{"formula": "ScZrRuCu", "sg": "Imm2", "xc": "PBEsol+DMFT", "computed band gap [eV]": 0.00}
{"formula": "monoclinic WSeTe", "sg": "Pm, #6", "xc": "DFT-LDA", "computed band gap [eV]": 0.96}
{"formula": "Mg3Zn5Ge4", "sg": "P-43m", "xc": "N12-SX", "computed band gap [eV]": 0.00}
{"formula": "trigonal AlInPAs", "sg": "P3m1, #156", "xc": "DD-r²SCANH", "computed band gap [eV]": 2.18}
{"formula": "BaAl2PtAu", "sg": "I4mm", "xc": "rMS-RPBEl", "computed band gap [eV]": 0.00}
{"formula": "trigonal ZrTi2Sr3O9", "sg": "P-3m1, #164", "case": "+2.4% (0001) biaxial strain, out-of-plane dimension fixed", "xc": "evGW@r²SCAN", "computed band gap [eV]": 4.54}
{"formula": "CaC2-type barium peroxide", "case": "+1.5% [001] uniaxial strain", "xc": "revPBE0", "computed band gap [eV]": 4.73}
{"formula": "Si2CGe", "sg": "I-42d", "case": "-2.25% biaxial strain in the (001) plane, other dimensions held", "xc": "DFT-LDA", "computed band gap [eV]": 0.48}